Calculated properties

crystal, symmetry, system, theory, remark, average volume per atom [Å3/atom]
NpPd2Si2, I4/mmm, +2.4% biaxial strain in the (110) plane, HSE06, not the ground state, 17.7